| formula | symmetry | system | theory | remark | energy of substitution [eV] |
|---|---|---|---|---|---|
| MgAu6Ag | P-6m2 | cadmium substitutional on gold (site 2 of 2), 1-in-18 replacement | DFT-HSE06 | doubtful | -0.10 |
| InAl2BP4 | Pm | Si substituting for P (site 4 of 4), 1 in 16 | DFT (LDA) | doubtful: it includes the strain energy of another functional's geometry | 0.93 |
| Zr4C2SbAs | P-6m2 | Pb substituting for As, 1 in 4 | PET-OMAD-S (machine-learned potential) | - | 2.38 |
| Sc3N2 | P-3m1 | C substituting for N, 1 in 14 | PET-MAD-S 1.6 (machine-learned potential) | - | 2.55 |
| TaNb5AsP5 | P1 | tellurium substitutional on arsenic, 1-in-4 replacement | DFT-PBEsol | - | 1.33 |
| CaPdSi | P2_1/c | platinum substitutional on palladium, 1-in-8 replacement | BEEF-vdW | doubtful: it includes the strain energy of another functional's geometry | -0.55 |
| Zr4MoIn3 | P4/mmm | tantalum substitutional on zirconium (13-fold site), 1-in-16 replacement | WC | doubtful: it includes the strain energy of another functional's geometry | 0.38 |
| Ti4Ni4Ge3Si5 | Pm | cobalt substitutional on nickel (site 1 of 4), 1-in-8 replacement | r2SCAN+rVV10 | - | 0.26 |
| D019 Ti3Sn | P63/mmc | Bi substituting for Sn, 1 in 6 | rev-vdW-DF2 | doubtful: it includes the strain energy of another functional's geometry | 0.78 |
| L12 Pt3Sn | Pm-3m | tungsten substitutional on tin, 1-in-8 replacement | PET-OMAD-S (machine-learned potential) | - | 0.85 |
| Zr3RuZn2 | P-3m1 | Au substituting for Zn, 1 in 12 | r2SCAN+rVV10 | - | -0.28 |
| L10 AuCu | P4/mmm | chromium substitutional on copper, 1-in-16 replacement | MACE-MPA-0 (machine-learned potential) | - | 0.58 |
| Cs2TiF6 | Fm-3m | Sb substituting for Ti, 1 in 4 | r2SCAN+D3(BJ) | - | 7.35 |
| Y3Si2 | P4/mbm | La substituting for Y (4-fold site), 1 in 18 | DFT-r2SCAN | doubtful: it includes the strain energy of another functional's geometry | 0.78 |
| La2Rh4ZnGa3 | P-4m2 | nickel substitutional on zinc, 1-in-4 replacement | PET-OMat-S (machine-learned potential) | - | 0.86 |
| Hf2PbC | P63/mmc | Si substituting for C, 1 in 8 | DFT-HSE06 | - | 2.48 |
| PuZn2 | Fd-3m | W substituting for Pu, 1 in 8 | DFT-PBEsol | doubtful | 2.64 |
| titanium(IV) selenide | - | phosphorus substitutional on selenium in a sheet, 1-in-24 replacement | BEEF-vdW | doubtful: it includes the strain energy of another functional's geometry | 1.46 |
| Pd9CuSn2 | P4/mmm | indium substitutional on palladium (site 1 of 4), 1-in-18 replacement | DFT-PBEsol | - | -1.72 |
| MgZrGa2 | P4/mmm | Zn substituting for Ga, 1 in 16 | SOGGA | doubtful: it includes the strain energy of another functional's geometry | 0.26 |
| PtPdCuSn | I-4m2 | cobalt substitutional on platinum, 1-in-8 replacement | DFT-r2SCAN | doubtful | 1.34 |
| Ga4As3Bi | C2 | germanium substitutional on arsenic (site 1 of 2), 1-in-18 replacement | PET-OMAD-S+D3(BJ) (machine-learned potential) | - | 0.53 |
| sodium metagallate | I-42d | magnesium substitutional on sodium, 1-in-8 replacement | PBEsol+D3(BJ) | - | 0.02 |
| HfGe | Fm-3m | Al substituting for Ge, 1 in 16 | N12 | - | 1.55 |
| H3Sn2PCO3Cl2 | P-1 | germanium substitutional on phosphorus, 1-in-4 replacement | optB88-vdW | doubtful: it includes the strain energy of another functional's geometry | 3.41 |
| Mg2CdZn2O5 | Imm2 | copper substitutional on zinc (site 1 of 2), 1-in-10 replacement | DFT-r2SCAN | - | 2.53 |
| CaTi2O4 | Cmcm | tellurium substitutional on titanium, 1-in-12 replacement | r2SCAN+rVV10 | - | 6.73 |
| LaTaN2O | Fmm2 | P substituting for N (6-fold site), 1 in 16 | DFT-HSE06 | doubtful: it includes the strain energy of another functional's geometry | 2.80 |
| ScTi2Fe3 | P4/mmm | W substituting for Ti, 1 in 8 | PET-OMAD-S (machine-learned potential) | - | 0.43 |
| diplatinum silicide | P31m | calcium substitutional on platinum (4-fold site), 1-in-18 replacement | DFT-PBEsol | - | 0.45 |
| ZnSn2 | Fm-3m | lithium substitutional on zinc, 1-in-8 replacement | BEEF-vdW | doubtful | -0.68 |
| In5GaP3As3 | Pm | magnesium substitutional on indium (site 2 of 5), 1-in-10 replacement | SevenNet-l3i5 (machine-learned potential) | - | -0.58 |